thermal ALD cycle Ni(PF3)4 → purge → SiH2Cl2 → purge for NiSi2 on the Si-terminated (111) surface of NiSi2, doses: 10 Pa for 2 s then 100 Pa for 10 s, with 5 s purges | a mean-field microkinetic model on r2SCAN+rVV10//rev-vdW-DF2 (worse than guessing on published processes) (remark: this model missed its lab check; no growth of NiSi2; that may be false, as this functional puts deposition too far uphill) | net per-cycle Ni growth at 100 °C 0.00 atoms/nm² | net per-cycle Si growth at 100 °C 0.00 atoms/nm² | net per-cycle Ni growth at 200 °C 0.00 atoms/nm² | net per-cycle Si growth at 200 °C 0.00 atoms/nm² | net per-cycle Ni growth at 300 °C 0.00 atoms/nm² | net per-cycle Si growth at 300 °C 0.00 atoms/nm²
thermal ALD growth of NiSi on the Ni/Si-terminated (111) surface of NiSi from nickel N,N'-dimethylacetamidinate, Ni(Me-amd)2, followed by Si2H6, doses: 10 Pa for 2 s then 100 Pa for 10 s, with 5 s purges, Me-amd: N,N'-dimethylacetamidinate | a mean-field microkinetic model on RPBE//rev-vdW-DF2 (worse than guessing on published processes) (remark: this model missed its lab check; growth from the precursor alone may be false; the precursor already loosens a ligand as it lands; the model has no sink for the precursor's carbon, so any that stays limits growth; saturation is unsure, as dense layers rebuild the surface; self-limited growth, off the film's composition, with solid C favoured) | net per-cycle Ni growth at 200 °C 0.39 atoms/nm² | net per-cycle Si growth at 200 °C 0.15 atoms/nm²
Ni-terminated Ni2Si(100) surface (δ phase, cell edges b < a < c) dosed with Ni(CH2CHCH2)2 and then Si3H8 during thermal ALD of Ni2Si, doses: 10 Pa for 2 s then 100 Pa for 10 s, with 5 s purges | a mean-field microkinetic model on r2SCAN+rVV10//rev-vdW-DF2 (worse than guessing on published processes) (remark: this model missed its lab check; growth from the precursor alone may be false; the precursor already loosens a ligand as it lands; the model has no sink for the precursor's carbon, so any that stays limits growth; saturation is unsure, as dense layers rebuild the surface; self-limited growth, off the film's composition, with solid SiC favoured) | net per-cycle Ni growth at 100 °C 2.4 atoms/nm² | net per-cycle Si growth at 100 °C 4.7 atoms/nm²